First-principles data

According to r²SCAN-L, P substituting for O in alpha-TeO2 (P41212) (3.12% P) has a total magnetization of the cell of 1 μ_B and a largest atomic spin magnetic moment of 0.340 μ_B.
At the vdW-DF level, a neutral nitrogen-site vacancy in Ti3Ga2N (#213) (24-atom cell, from the pure elements) (remark: doubtful: it includes the strain energy of another functional's geometry) shows an E_form of 4.52 eV.
At the HSE12s level, NiCu2 (#164) shows a density of states within about 0.2 eV of the Fermi energy of 0.396 states/eV per atom and an average Fermi velocity of 7.172 10⁵ m/s.
At the HSE06 hybrid DFT level, a (100)-cut slab of ZrCo2P2 (about 7 Å thick (on the ordered crystal's own axes), with Mn for the outermost Co) (remark: doubtful) shows a workfunction of 4.28 eV.
According to r2SCAN meta-GGA, strontium at the lanthanum position in LaSbO4 (lanthanum orthoantimonate) (#15) (1 in 8) has a total magnetization of the cell of 1 μ_B and a largest atomic spin magnetic moment of 0.152 μ_B.
At the r2SCAN meta-GGA level, Lu substituting for La (15-fold site) in La3Cu (Pnma) (1 in 24) shows a unit-cell edge length a of 7.144 angstrom, a b-axis lattice constant of 10.43 angstrom, a lattice constant c of 6.702 angstrom, an average nearest-neighbor distance at the 2-coordinate dopant site of 2.861 angstrom and a volume change per atom of -0.927 %.
At the r²SCAN+SOC level, the (100) surface of SrPtGa3 (I4mm) (6.5 Å film) shows a computed electronic band gap of 0.00 eV.
According to HSE06 hybrid DFT, the (10-10) surface plane of Rh2Al3 (#164) (10.8 Å film) has a workfunction of 4.41 eV.
According to SevenNet-l3i5 (machine-learned potential), the (100) surface plane of LaRu2Si2N (#139) (4.1 Å film) has a surface energy of 1.55 J/m^2.
According to HSE03, VMo4Ge3 (#15) has a density of states within about 0.4 eV of the Fermi energy of 0.481 states/eV per atom.
At the DFT-LDA level, a nanosheet of ordered ZrSe0.5Te1.5 (#164) (1 layer) shows a density of states within about 0.2 eV of the Fermi energy of 0.201 states/eV per atom.
At the rigid-ion Morse (force field) level, the (010) surface of Sr2ZrSnO6 (P21/c) (11.5 Å film) shows a surface energy of 1.79 J/m^2.
At the HSE06 hybrid DFT level, zirconium at the scandium position (site 2 of 5) in Sc2Te3 (scandium(III) telluride) (#2) (1 in 16) (remark: doubtful: it includes the strain energy of another functional's geometry) shows a substitution energy of 1.34 eV.
According to SCAN+rVV10, K2Ag2ZrTe4 (#21) has a reciprocal of the direction-averaged inverse hole effective mass of 0.604 m_e.
According to SevenNet-l3i5 (machine-learned potential), RuCrP2 (#26) has an E_form of -0.61 eV per atom.
According to mBEEF, the (110) surface of Ni4Si (I4/m) (15.3 Å film) has a computed electronic band gap of 0.00 eV.
At the r2SCAN meta-GGA level, the (10-10) surface plane of In3P2As (#186) (10.9 Å film) shows a surface energy of 0.58 J/m^2.
According to SOGGA, aluminum at the germanium position (4-fold site) in Sr2ScIr4Ge3 (#115) (1 in 12) has a substitution energy of -0.14 eV.
At the TM level, the (11-20) surface of AlGeP (P3m1) (9.8 Å film) (remark: doubtful: it includes the strain energy of another functional's geometry) shows a surface energy of 1.06 J/m^2.
At the vdW-DF level, the (100) surface of Zr2Ni2Sn (P42/mnm) (14.0 Å film) shows a workfunction of 3.22 eV.
At the HSEsol level, AlGa3P2As2 (#2) shows a reciprocal of the direction-averaged inverse hole effective mass of 0.235 m_e.
According to DFT (PBEsol), ZrNiCu4 (#216) has a bulk modulus B of 170 GPa.
According to DFT (PBEsol), the (110) surface plane of ordered In0.6Ga0.4Te (#139) (12.1 Å film) has a workfunction of 4.46 eV.
At the DFT (PBEsol) level, the (100) surface plane of Mo4Cr3 (#139) (7.5 Å film) shows a surface energy of 3.43 J/m^2.
According to r2SCAN meta-GGA, the (11-20) surface plane of TiPtGa (#194) (6.5 Å film) has a density of states within about 0.2 eV of the Fermi energy of 0.930 states/eV per atom.
At the r2SCAN meta-GGA level, CaIn2Te3S (#5) shows an atomic volume of 32.5 A^3/atom.
According to HSE12, the (110) surface plane of WCr (#221) (8.5 Å film) (remark: doubtful: it includes the strain energy of another functional's geometry) has a surface energy of 4.09 J/m^2.
According to r2SCAN meta-GGA, neutral antisite indium on the ytterbium sublattice in C15b-type YbCu4In (24-atom cell, from the pure elements) (remark: doubtful) has an E_form of 1.50 eV.
According to HSE06 hybrid DFT, Ti4Fe2PdPtSb4 (I-4) has a mixing enthalpy with respect to I-42d Ti2FePtSb2 and I-42d Ti2FePdSb2 of 0.406 meV/atom.
According to DD-RSH-CAM, InAl3AsP3 (#25) has a computed electronic band gap of 2.14 eV.
At the DFT (PBEsol) level, Hf2Zr2Pt3Au (#107) shows an E_form of -0.78 eV per atom.
At the r²SCAN-L level, a neutral nitrogen self-interstitial in Ta4Al2CN (#164) (32-atom cell) shows a density of states within about 0.4 eV of the Fermi energy of 0.289 states/eV per atom.